Computed values

CdAuAgO4 (space group P-1, #2) by r²SCAN -> E_mix (ref. Ag2CdO4 and Au2CdO4, both I41/a) -5.051 meV/atom
Cd2AuAg3O8 (space group P-1, #2) by WC (remark: doubtful: it includes the strain energy of another functional's geometry) -> E_mix (ref. Ag2CdO4 and Au2CdO4, both I41/a) -3.200 meV/atom